With r²SCAN, we obtain for VN (I4/mmm) a bulk modulus K of 267 GPa. As measured, VN (B1, Fm-3m) has a bulk modulus of 268 GPa (film on MgO substrate, may not reflect bulk value).

With r²SCAN, we obtain for ScFeC2 (P63/mmc) a shear elastic modulus of 122 GPa and a Young's modulus E of 300 GPa.

Calculations on CaSeO4 (P-43m) with HSE06 yield a theoretical Eg of 5.80 eV.

Calculations on Sb2B3N3Te2S (P321) with HSE06 yield a theoretical minimum direct energy gap of 1.09 eV and a theoretical electronic band gap Eg with SOC included of 0.53 eV.

Calculations on Ti3ZnN (Cmcm) with r²SCAN yield a shear elastic modulus of 106 GPa and a Young's modulus E of 262 GPa.

With r²SCAN, we obtain for Mn4IrPd3 (I4mm) a theoretical Eg of 0.00 eV.

With r²SCAN, we obtain for Ti3BO (132) (Cmcm) a surface energy γ of 2.35 J/m^2.

With r²SCAN, we obtain for Mg2Sb2O7 (Fd-3m) (spin-unpolarized) a ρ_calc of 5.26 g/cm³ and an E_coh of 4.58 eV atom⁻¹.